First-principles data

| Crystal | Space group | Theory | Distance to the next valence band [eV] |
|---|---|---|---|
| Cs₆GaSb₃ | P2₁/m | r2SCAN+rVV10 | 0.07 |
| C₁₅H₁₇N₃OS | P1̄ | r2SCAN+rVV10 | 0.58 |
| C₁₈H₂₄K₂O₈S₂ | P1̄ | r2SCAN+rVV10 | 0.19 |
| C12H10Cl2N2O2 | P-1 | r2SCAN+rVV10 | 0.13 |